Q: What does r2SCAN give for an In atom (neighbours O at 2.04, 2.09, 2.10, 2.11 and 2.26 Å; nearest metal Zn at 2.85 Å; 6.44 Å from the defect) at an O vacancy holding one H (charge 0; as H on metal; the missing O was bonded to 2 Ga and 2 Zn; nearest metals Ga at 1.7 Å, Zn at 2.5 Å, Ga at 2.9 Å, In at 3.3 Å and Zn at 3.5 Å) in low-density amorphous InGaZnO$_{4}$ (5.24 g/cm³) (remark: not checked against measurements; a learned potential made the glass; this method's Ga and In couplings were 30 to 70% too small in two measured radicals; the isotropic part lacks core polarization; this form is never the stable one in HSE06)?
A: The isotropic ¹¹⁵In hyperfine coupling is 62.5 MHz, the principal ¹¹⁵In hyperfine value (smallest in size) is 58.7 MHz, the principal ¹¹⁵In hyperfine value (middle in size) is 59.8 MHz and the principal ¹¹⁵In hyperfine value (largest in size) is 69.1 MHz.

Q: What does LAK on r²SCAN geometries give for an In atom (neighbours O at 2.09, 2.14, 2.14, 2.14 and 2.25 Å; nearest metal In at 2.92 Å; 4.5 Å from the defect) at an O vacancy (charge +1; the missing O was bonded to 3 In; nearest metals In at 1.9 Å, In at 2.1 Å, In at 2.7 Å, Zn at 3.0 Å and Zn at 3.3 Å) in amorphous indium-zinc oxide (1:1 In:Zn) (remark: not checked against measurements; a learned potential made the glass; the isotropic part lacks core polarization; this form is never the stable one in HSE06)?
A: The isotropic ¹¹⁵In hyperfine coupling is -27.0 MHz, the principal ¹¹⁵In hyperfine value (smallest in size) is -25.7 MHz, the principal ¹¹⁵In hyperfine value (middle in size) is -27.4 MHz and the principal ¹¹⁵In hyperfine value (largest in size) is -27.8 MHz.

Q: What does HSE06 on r²SCAN geometries give for an In atom (neighbours O at 2.11, 2.11, 2.14, 2.17 and 2.19 Å; H at 2.40 Å; nearest metal In at 3.16 Å; 2.4 Å from the defect) at interstitial H (charge 0; as H on metal; nearest metals In at 2.4 Å, Zn at 2.7 Å, Zn at 2.8 Å, Zn at 3.0 Å and In at 3.1 Å) in amorphous In-Ga-Zn oxide (In:Ga:Zn = 3:1:2) (remark: a learned potential made the glass; the structure isn't a minimum in HSE06; this method's Ga and In couplings were 30 to 70% too small in two measured radicals; the isotropic part lacks core polarization; this form is never the stable one in HSE06)?
A: The isotropic ¹¹⁵In hyperfine coupling is -188 MHz, the principal ¹¹⁵In hyperfine value (smallest in size) is -182 MHz, the principal ¹¹⁵In hyperfine value (middle in size) is -189 MHz and the principal ¹¹⁵In hyperfine value (largest in size) is -192 MHz.

Q: What does r2SCAN give for an In atom (neighbours O at 2.05, 2.09, 2.13, 2.19, 2.23 and 2.59 Å; nearest metal Ga at 2.79 Å; 4.06 Å from the defect) at interstitial H (charge 0; as H on metal; nearest metals Zn at 1.7 Å, Ga at 2.3 Å, Ga at 2.6 Å, Ga at 2.9 Å and Ga at 3.0 Å) in a-InGaZnO (In:Ga:Zn = 1:2:1) (remark: a learned potential made the glass; this method's Ga and In couplings were 30 to 70% too small in two measured radicals; the isotropic part lacks core polarization; this form is never the stable one in HSE06)?
A: The isotropic ¹¹⁵In hyperfine coupling is -20.5 MHz, the principal ¹¹⁵In hyperfine value (smallest in size) is -17.6 MHz, the principal ¹¹⁵In hyperfine value (middle in size) is -21.6 MHz and the principal ¹¹⁵In hyperfine value (largest in size) is -22.4 MHz.

Q: What does HSE06 on r²SCAN geometries give for an In atom (neighbours O at 2.11, 2.15, 2.15, 2.19 and 2.25 Å; H at 2.17 Å; nearest metal Ga at 2.99 Å; 2.17 Å from the defect) at interstitial H (charge 0; as H on metal; nearest metals Zn at 1.9 Å, In at 2.2 Å, Ga at 2.2 Å, Ga at 3.1 Å and Ga at 3.3 Å) in a-InGaZnO (In:Ga:Zn = 1:3:2) (remark: a learned potential made the glass; the structure isn't a minimum in HSE06; this method's Ga and In couplings were 30 to 70% too small in two measured radicals; the isotropic part lacks core polarization; this form is never the stable one in HSE06)?
A: The isotropic ¹¹⁵In hyperfine coupling is -231 MHz, the principal ¹¹⁵In hyperfine value (smallest in size) is -224 MHz, the principal ¹¹⁵In hyperfine value (middle in size) is -231 MHz and the principal ¹¹⁵In hyperfine value (largest in size) is -237 MHz.

Q: What does LAK on r²SCAN geometries give for an In atom (neighbours O at 2.07, 2.16, 2.17, 2.26 and 2.26 Å; nearest metal Ga at 2.91 Å; 3.69 Å from the defect) at an O vacancy holding one H (charge 0; as H on metal; the missing O was bonded to 1 In and 2 Zn; nearest metals Zn at 1.8 Å, Zn at 2.2 Å, Zn at 2.8 Å, In at 3.0 Å and Zn at 3.3 Å) in a-InGaZnO (In:Ga:Zn = 1:1:2) (remark: not checked against measurements; a learned potential made the glass; it may ionize in a larger cell; the isotropic part lacks core polarization; this form is never the stable one in HSE06)?
A: The isotropic ¹¹⁵In hyperfine coupling is 928 MHz, the principal ¹¹⁵In hyperfine value (smallest in size) is 891 MHz, the principal ¹¹⁵In hyperfine value (middle in size) is 893 MHz and the principal ¹¹⁵In hyperfine value (largest in size) is 1002 MHz.

Q: What does LAK on r²SCAN geometries give for an In atom (neighbours O at 2.11, 2.12, 2.14, 2.19 and 2.20 Å; nearest metal Ga at 2.91 Å; 2.12 Å from the defect) at an O vacancy (charge +1; the missing O was bonded to 1 In and 2 Ga; nearest metals Ga at 1.7 Å, In at 2.1 Å, Ga at 2.1 Å, Ga at 3.2 Å and In at 3.2 Å) in amorphous indium-gallium oxide (3:1 In:Ga) (remark: not checked against measurements; a learned potential made the glass; the isotropic part lacks core polarization; this form is never the stable one in HSE06)?
A: The isotropic ¹¹⁵In hyperfine coupling is 396 MHz, the principal ¹¹⁵In hyperfine value (smallest in size) is 348 MHz, the principal ¹¹⁵In hyperfine value (middle in size) is 352 MHz and the principal ¹¹⁵In hyperfine value (largest in size) is 486 MHz.

Task: estimate the LAK on r²SCAN geometries result for an In atom (neighbours O at 2.03, 2.04, 2.09 and 2.15 Å; nearest metal In at 3.22 Å; 2.35 Å from the defect) at an O vacancy (charge +1; the missing O was bonded to 2 In and 2 Zn; nearest metals Zn at 1.7 Å, In at 2.1 Å, Zn at 2.3 Å, In at 2.4 Å and In at 3.8 Å) in a-InGaZnO (In:Ga:Zn = 3:1:1) (remark: not checked against measurements; a learned potential made the glass; it may ionize in a larger cell; the isotropic part lacks core polarization; this form is never the stable one in HSE06).
Answer: isotropic ¹¹⁵In hyperfine coupling 68.0 MHz, principal ¹¹⁵In hyperfine value (smallest in size) 66.0 MHz, principal ¹¹⁵In hyperfine value (middle in size) 68.0 MHz and principal ¹¹⁵In hyperfine value (largest in size) 71.0 MHz

Q: What does LAK on r²SCAN geometries give for an In atom (neighbours O at 2.09, 2.10, 2.16, 2.16 and 2.19 Å; nearest metal Ga at 3.33 Å; 4.75 Å from the defect) at an O vacancy (charge +1; the missing O was bonded to 1 In and 2 Ga; nearest metals Ga at 1.8 Å, Ga at 1.9 Å, In at 2.0 Å, Ga at 3.0 Å and Ga at 3.3 Å) in amorphous indium-gallium oxide (1:2 In:Ga) (remark: not checked against measurements; a learned potential made the glass; the isotropic part lacks core polarization; this form is never the stable one in HSE06)?
A: The isotropic ¹¹⁵In hyperfine coupling is 59.9 MHz, the principal ¹¹⁵In hyperfine value (smallest in size) is 58.6 MHz, the principal ¹¹⁵In hyperfine value (middle in size) is 58.9 MHz and the principal ¹¹⁵In hyperfine value (largest in size) is 62.4 MHz.

Task: estimate the r2SCAN result for an In atom (neighbours O at 2.03, 2.05, 2.14, 2.16 and 2.46 Å; nearest metal Zn at 2.90 Å; 4.42 Å from the defect) at an O vacancy (charge +1; the missing O was bonded to 2 In, 1 Ga and 1 Zn; nearest metals Ga at 1.8 Å, Zn at 2.0 Å, In at 2.5 Å, In at 3.0 Å and Ga at 3.5 Å) in amorphous In-Ga-Zn oxide (In:Ga:Zn = 5:1:3) (remark: not checked against measurements; a learned potential made the glass; this method's Ga and In couplings were 30 to 70% too small in two measured radicals; the isotropic part lacks core polarization; this form is never the stable one in HSE06).
Answer: isotropic ¹¹⁵In hyperfine coupling -25.2 MHz, principal ¹¹⁵In hyperfine value (smallest in size) -24.7 MHz, principal ¹¹⁵In hyperfine value (middle in size) -25.3 MHz and principal ¹¹⁵In hyperfine value (largest in size) -25.7 MHz

Q: What does HSE06 on r²SCAN geometries give for an In atom (neighbours O at 2.17, 2.23, 2.23, 2.26, 2.27, 2.28 and 2.42 Å; nearest metal Ga at 3.07 Å; 4.16 Å from the defect) at an O vacancy (charge +1; the missing O was bonded to 1 In, 1 Ga and 1 Zn; nearest metals Zn at 1.8 Å, In at 1.9 Å, Ga at 2.4 Å, Zn at 3.0 Å and In at 3.3 Å) in a-InGaZnO (In:Ga:Zn = 2:1:2) (remark: not checked against measurements; a learned potential made the glass; this method's Ga and In couplings were 30 to 70% too small in two measured radicals; the isotropic part lacks core polarization; this form is never the stable one in HSE06)?
A: The isotropic ¹¹⁵In hyperfine coupling is 52.4 MHz, the principal ¹¹⁵In hyperfine value (smallest in size) is 51.1 MHz, the principal ¹¹⁵In hyperfine value (middle in size) is 51.3 MHz and the principal ¹¹⁵In hyperfine value (largest in size) is 55.0 MHz.

Q: What does r2SCAN give for an In atom (neighbours O at 2.06, 2.12, 2.16, 2.19 and 2.20 Å; nearest metal Ga at 2.90 Å; 4.35 Å from the defect) at an O vacancy (charge +1; the missing O was bonded to 2 In and 1 Ga; nearest metals Ga at 1.8 Å, In at 2.2 Å, In at 2.6 Å, In at 3.2 Å and In at 3.4 Å) in amorphous indium-gallium oxide (2:1 In:Ga) (remark: not checked against measurements; a learned potential made the glass; it may ionize in a larger cell; this method's Ga and In couplings were 30 to 70% too small in two measured radicals; the isotropic part lacks core polarization; this form is never the stable one in HSE06)?
A: The isotropic ¹¹⁵In hyperfine coupling is 144 MHz, the principal ¹¹⁵In hyperfine value (smallest in size) is 141 MHz, the principal ¹¹⁵In hyperfine value (middle in size) is 141 MHz and the principal ¹¹⁵In hyperfine value (largest in size) is 149 MHz.

Task: estimate the HSE06 on r²SCAN geometries result for an In atom (neighbours O at 2.08, 2.13, 2.16, 2.19 and 2.19 Å; nearest metal Zn at 3.12 Å; 4.81 Å from the defect) at an O vacancy (charge +1; the missing O was bonded to 1 In and 2 Ga; nearest metals Ga at 1.8 Å, In at 2.0 Å, Ga at 2.2 Å, Zn at 3.4 Å and In at 3.6 Å) in a-InGaZnO (In:Ga:Zn = 2:1:1) (remark: not checked against measurements; a learned potential made the glass; this method's Ga and In couplings were 30 to 70% too small in two measured radicals; the isotropic part lacks core polarization; this form is never the stable one in HSE06).
Answer: isotropic ¹¹⁵In hyperfine coupling 102 MHz, principal ¹¹⁵In hyperfine value (smallest in size) 99.0 MHz, principal ¹¹⁵In hyperfine value (middle in size) 100 MHz and principal ¹¹⁵In hyperfine value (largest in size) 107 MHz

Task: estimate the r2SCAN result for an In atom (neighbours O at 2.14, 2.17, 2.17, 2.17, 2.23 and 2.27 Å; nearest metal Zn at 3.01 Å; 7.01 Å from the defect) at an O vacancy (charge +1; the missing O was bonded to 1 In, 1 Ga and 1 Zn; nearest metals In at 2.1 Å, Ga at 2.2 Å, Zn at 2.4 Å, Zn at 3.2 Å and Ga at 3.2 Å) in a-InGaZnO (In:Ga:Zn = 1:3:6) (remark: not checked against measurements; a learned potential made the glass; it may ionize in a larger cell; this method's Ga and In couplings were 30 to 70% too small in two measured radicals; the isotropic part lacks core polarization; this form is never the stable one in HSE06).
Answer: isotropic ¹¹⁵In hyperfine coupling 75.8 MHz, principal ¹¹⁵In hyperfine value (smallest in size) 75.1 MHz, principal ¹¹⁵In hyperfine value (middle in size) 75.3 MHz and principal ¹¹⁵In hyperfine value (largest in size) 76.9 MHz

Task: estimate the HSE06 on r²SCAN geometries result for an In atom (neighbours O at 2.04, 2.07 and 2.20 Å; nearest metal Ga at 3.03 Å; 1.58 Å from the defect) with the most spin in its sphere at an O vacancy holding one H (charge 0; as H on metal; the missing O was bonded to 1 In and 2 Ga; nearest metals In at 1.6 Å, Ga at 2.0 Å, Ga at 2.7 Å, Ga at 3.5 Å and In at 3.7 Å) in amorphous indium-gallium oxide (1:1 In:Ga) (remark: not checked against measurements; a learned potential made the glass; this method's Ga and In couplings were 30 to 70% too small in two measured radicals; the isotropic part lacks core polarization; this form is never the stable one in HSE06).
Answer: isotropic ¹¹⁵In hyperfine coupling 5046 MHz, principal ¹¹⁵In hyperfine value (smallest in size) 4928 MHz, principal ¹¹⁵In hyperfine value (middle in size) 4929 MHz and principal ¹¹⁵In hyperfine value (largest in size) 5281 MHz

Q: What does r2SCAN give for an In atom (neighbours O at 2.05, 2.10, 2.14, 2.14 and 2.29 Å; nearest metal Ga at 2.95 Å; 4.74 Å from the defect) at an O vacancy (charge +1; the missing O was bonded to 1 In, 1 Ga and 2 Zn; nearest metals Ga at 1.7 Å, Zn at 2.1 Å, Zn at 2.2 Å, In at 2.4 Å and Zn at 3.5 Å) in a-InGaZnO (In:Ga:Zn = 4:2:3) (remark: not checked against measurements; a learned potential made the glass; this method's Ga and In couplings were 30 to 70% too small in two measured radicals; the isotropic part lacks core polarization; this form is never the stable one in HSE06)?
A: The isotropic ¹¹⁵In hyperfine coupling is 117 MHz, the principal ¹¹⁵In hyperfine value (smallest in size) is 114 MHz, the principal ¹¹⁵In hyperfine value (middle in size) is 114 MHz and the principal ¹¹⁵In hyperfine value (largest in size) is 123 MHz.

Q: What does LAK on r²SCAN geometries give for an In atom (neighbours O at 2.08, 2.09, 2.12, 2.14 and 2.24 Å; nearest metal Zn at 3.12 Å; 4.13 Å from the defect) at an O vacancy (charge +1; the missing O was bonded to 1 In and 2 Ga; nearest metals Ga at 1.8 Å, In at 1.9 Å, Ga at 2.8 Å, Ga at 3.2 Å and Ga at 3.6 Å) in a-InGaZnO (In:Ga:Zn = 2:3:1) (remark: not checked against measurements; a learned potential made the glass; the isotropic part lacks core polarization; this form is never the stable one in HSE06)?
A: The isotropic ¹¹⁵In hyperfine coupling is -34.1 MHz, the principal ¹¹⁵In hyperfine value (smallest in size) is -33.7 MHz, the principal ¹¹⁵In hyperfine value (middle in size) is -34.1 MHz and the principal ¹¹⁵In hyperfine value (largest in size) is -34.5 MHz.

Task: estimate the LAK on r²SCAN geometries result for an In atom (neighbours O at 2.08, 2.11, 2.12, 2.14 and 2.18 Å; nearest metal Zn at 3.01 Å; 4.72 Å from the defect) at an O vacancy (charge +1; the missing O was bonded to 4 Zn; nearest metals Zn at 1.9 Å, Zn at 1.9 Å, Zn at 2.7 Å, Zn at 2.7 Å and Zn at 3.4 Å) in a-InGaZnO (In:Ga:Zn = 1:1:4) (remark: not checked against measurements; a learned potential made the glass; it may ionize in a larger cell; the isotropic part lacks core polarization; this form is never the stable one in HSE06).
Answer: isotropic ¹¹⁵In hyperfine coupling 51.5 MHz, principal ¹¹⁵In hyperfine value (smallest in size) 50.3 MHz, principal ¹¹⁵In hyperfine value (middle in size) 51.3 MHz and principal ¹¹⁵In hyperfine value (largest in size) 52.8 MHz

Q: What does r2SCAN give for an In atom (neighbours O at 2.01, 2.08, 2.10, 2.10 and 2.24 Å; nearest metal Ga at 3.00 Å; 3.69 Å from the defect) at an O vacancy (charge +1; the missing O was bonded to 2 Ga; nearest metals Ga at 1.9 Å, Ga at 2.4 Å, Zn at 2.7 Å, Ga at 2.9 Å and Zn at 3.0 Å) in a-InGaZnO (In:Ga:Zn = 1:4:1) (remark: not checked against measurements; a learned potential made the glass; this method's Ga and In couplings were 30 to 70% too small in two measured radicals; the isotropic part lacks core polarization; this form is never the stable one in HSE06)?
A: The isotropic ¹¹⁵In hyperfine coupling is 67.3 MHz, the principal ¹¹⁵In hyperfine value (smallest in size) is 66.4 MHz, the principal ¹¹⁵In hyperfine value (middle in size) is 66.9 MHz and the principal ¹¹⁵In hyperfine value (largest in size) is 68.6 MHz.

Task: estimate the r2SCAN result for an In atom (neighbours O at 2.11, 2.15, 2.17, 2.19 and 2.20 Å; H at 2.39 Å; nearest metal In at 3.28 Å; 2.39 Å from the defect) at interstitial H (charge 0; as H on metal; nearest metals Zn at 1.7 Å, In at 2.4 Å, Zn at 2.8 Å, In at 2.9 Å and Zn at 3.1 Å) in amorphous indium-zinc oxide (1:2 In:Zn) (remark: a learned potential made the glass; the structure isn't a minimum in HSE06; this method's Ga and In couplings were 30 to 70% too small in two measured radicals; the isotropic part lacks core polarization; this form is never the stable one in HSE06).
Answer: isotropic ¹¹⁵In hyperfine coupling -100 MHz, principal ¹¹⁵In hyperfine value (smallest in size) -90.0 MHz, principal ¹¹⁵In hyperfine value (middle in size) -105 MHz and principal ¹¹⁵In hyperfine value (largest in size) -105 MHz

Q: What does r2SCAN give for an In atom (neighbours O at 2.10, 2.11, 2.14, 2.17, 2.21 and 2.34 Å; nearest metal Zn at 3.12 Å; 2.91 Å from the defect) at interstitial H (charge 0; as H on metal; nearest metals Zn at 1.8 Å, Zn at 1.9 Å, Zn at 2.4 Å, In at 2.6 Å and In at 2.9 Å) in amorphous indium-zinc oxide (2:1 In:Zn) (remark: a learned potential made the glass; the structure isn't a minimum in HSE06; this method's Ga and In couplings were 30 to 70% too small in two measured radicals; the isotropic part lacks core polarization; this form is never the stable one in HSE06)?
A: The isotropic ¹¹⁵In hyperfine coupling is -39.5 MHz, the principal ¹¹⁵In hyperfine value (smallest in size) is -38.4 MHz, the principal ¹¹⁵In hyperfine value (middle in size) is -39.0 MHz and the principal ¹¹⁵In hyperfine value (largest in size) is -41.0 MHz.